With r2SCAN+U, we obtain for BaMn2O4 (Pbcn, no. 60) an atomic volume of 14.2 Å^3/atom.
With r2SCAN meta-GGA, we obtain for ScSiH (Cmcm) an atomic volume of 12.4 Å^3/atom.